Simulation summary

1T-TiS2 monolayer, free-standing, with one top-side S point vacancy and one Li atom | RPBE on r2SCAN+rVV10 geometries (remark: not checked against measurements) | Ea for penetration of the sheet from above, from the landing site: 2.15 eV | penetration barrier from below, relative to the landing site: 2.11 eV
lone Mn adatom on suspended monolayer graphene with a Stone-Wales defect | r2SCAN+rVV10 (remark: not checked against measurements; assumes that the spin changes freely) | out-of-plane migration barrier through the layer from the landing site: 3.49 eV
single Mn atom on freestanding GaS monolayer with one S vacancy in the top S layer | RPBE on r2SCAN+rVV10 geometries (remark: not checked against measurements; a trap on the path costs more to leave; from below, a trap on the path costs more to leave; leaving the opening costs more) | Ea for penetration of the sheet from above, from the landing site: 1.79 eV | penetration barrier from below, relative to the landing site: 0.64 eV
isolated Sb atom on unsupported graphene with a divacancy whose rim has 4 C sites occupied by N | RPBE on r2SCAN+rVV10 geometries (remark: not checked against measurements) | out-of-plane migration barrier through the layer from the landing site: 3.30 eV
Co adatom on a free-standing 1H-NbS2 monolayer with a V_S2 column vacancy (top and bottom S of the same column missing) | rev-vdW-DF2 (remark: not checked against measurements) | out-of-plane migration barrier through the layer from the landing site: 1.32 eV
one Ti atom on free-standing monolayer 1H-MoS2 with one S vacancy in the upper face | HSE06+rVV10 on r2SCAN+rVV10 geometries (remark: not checked against measurements; the top is a crossing of two electronic states; assumes that the spin changes freely) | Ea for penetration of the sheet from above, from the landing site: 4.68 eV | penetration barrier from below, relative to the landing site: 2.97 eV
single V atom on freestanding pristine monolayer 1T-ZrS2 | RPBE on r2SCAN+rVV10 geometries (remark: not checked against measurements; assumes that the spin changes freely) | out-of-plane migration barrier through the layer from the landing site: 2.16 eV
one Pb atom on a free-standing 1H-WS2 sheet with an isolated W vacancy | HSE06+rVV10 on r2SCAN+rVV10 geometries (remark: not checked against measurements; leaving the opening costs more) | out-of-plane migration barrier through the layer from the landing site: 1.43 eV
one Ta atom on a free-standing pristine TaS2 monolayer with the trigonal prismatic 1H structure | r2SCAN+rVV10 on rev-vdW-DF2 geometries (remark: not checked against measurements; noisy, as this method makes the sheet falsely magnetic) | out-of-plane migration barrier through the layer from the landing site: 2.94 eV
one W adatom on freestanding perfect 1H-MoS2 monolayer with the in-plane lattice expanded by 2% biaxially | r2SCAN+rVV10 (remark: not checked against measurements) | out-of-plane migration barrier through the layer from the landing site: 2.01 eV
one Mo adatom on freestanding perfect 1H-MoS2 monolayer with the in-plane lattice expanded by 2% biaxially | RPBE on r2SCAN+rVV10 geometries (remark: not checked against measurements; a trap on the path costs more to leave; assumes that the spin changes freely) | out-of-plane migration barrier through the layer from the landing site: 1.31 eV
one Cl atom on free-standing graphene with a six-atom hole (one ring) whose 6 rim atoms each carry one H | HSE06-D3(BJ) on r2SCAN+rVV10 geometries (remark: r2SCAN+rVV10 missed the one such barrier measured; partly strain, at r2SCAN+rVV10's lattice constant) | sheet-crossing barrier Eb referenced to the landing site: 1.64 eV | energy of the penetration transition state with respect to the isolated atom: 0.20 eV | energy relative to ½ Cl2 (at the transition state for passing through): 1.52 eV
one Y atom on free-standing monolayer 1H-MoS2 with O in place of one S of the upper face | RPBE on r2SCAN+rVV10 geometries (remark: not checked against measurements) | Ea for penetration of the sheet from above, from the landing site: 5.12 eV | penetration barrier from below, relative to the landing site: 4.02 eV
one Y atom on a free-standing pristine TaS2 monolayer with the trigonal prismatic 1H structure | rev-vdW-DF2 (remark: not checked against measurements) | out-of-plane migration barrier through the layer from the landing site: 3.97 eV
one Ag atom on a free-standing pristine WSe2 monolayer with the trigonal prismatic 1H structure | r2SCAN+rVV10 (remark: not checked against measurements) | out-of-plane migration barrier through the layer from the landing site: 4.56 eV
one Au atom on free-standing monolayer 1H-MoTe2 with two Te vacancies, one in each face and as close as they can be | RPBE on r2SCAN+rVV10 geometries (remark: not checked against measurements; leaving the opening costs more) | out-of-plane migration barrier through the layer from the landing site: 0.73 eV | energy barrier for passing through the monolayer from its lowest-energy site: 0.54 eV
single Ni atom on freestanding pristine monolayer InSe | r2SCAN+rVV10 (remark: not checked against measurements; a trap on the path costs more to leave) | out-of-plane migration barrier through the layer from the landing site: 0.85 eV
single Sb atom on freestanding pristine monolayer 1T-HfSe2 | RPBE on r2SCAN+rVV10 geometries (remark: not checked against measurements; may not be converged) | out-of-plane migration barrier through the layer from the landing site: 2.31 eV
1T-HfS2 monolayer, free-standing, with one top-side S point vacancy and one Sn atom | rev-vdW-DF2 on r2SCAN+rVV10 geometries (remark: not checked against measurements; assumes that the spin changes freely) | Ea for penetration of the sheet from above, from the landing site: 3.83 eV | penetration barrier from below, relative to the landing site: 2.68 eV
single V atom on freestanding pristine monolayer 1T-PtSe2 | RPBE on r2SCAN+rVV10 geometries (remark: not checked against measurements; a trap on the path costs more to leave) | out-of-plane migration barrier through the layer from the landing site: 0.28 eV
one Cu atom on a free-standing 1H-MoSe2 sheet with an isolated Mo vacancy | rev-vdW-DF2 on r2SCAN+rVV10 geometries (remark: not checked against measurements; leaving the opening costs more) | out-of-plane migration barrier through the layer from the landing site: 0.07 eV | energy barrier for passing through the monolayer from its lowest-energy site: 0.08 eV
lone Co adatom on suspended monolayer graphene with a Stone-Wales defect | r2SCAN+rVV10 (remark: not checked against measurements) | out-of-plane migration barrier through the layer from the landing site: 2.48 eV
one W atom on free-standing pristine monolayer h-BN, at 4% biaxial tension | RPBE on r2SCAN+rVV10 geometries (remark: not checked against measurements; assumes that the spin changes freely) | out-of-plane migration barrier through the layer from the landing site: 3.22 eV
isolated Ir atom on suspended single-layer h-BN containing a V_B, strained 6% biaxially in tension | HSE06+rVV10 on r2SCAN+rVV10 geometries (remark: not checked against measurements; leaving the opening costs more) | out-of-plane migration barrier through the layer from the landing site: 0.82 eV